Simulation summary

Ag2ZnSnS4 (space group I-42m), Pb substituting for Ag, 1 in 8 by HSE06 (remark: doubtful: it includes the strain energy of another functional's geometry) → substitution energy 1.24 eV
Hf4ZrS8Te2 (space group P3m1), S-site Se (Se_S) (site 2 of 8), 1/24 substitution by MACE-MPA-0 (machine-learned potential) (remark: doubtful: it includes the strain energy of another functional's geometry) → substitution energy 0.28 eV
rock salt TaC (space group Fm-3m), Ta-site Pt (Pt_Ta), 1/16 substitution by LDA (remark: doubtful: it includes the strain energy of another functional's geometry) → substitution energy 5.60 eV
CaMg2N2 (space group P-3m1), N-site Bi (Bi_N), 1/12 substitution by PET-OMat-S (machine-learned potential) → substitution energy 4.24 eV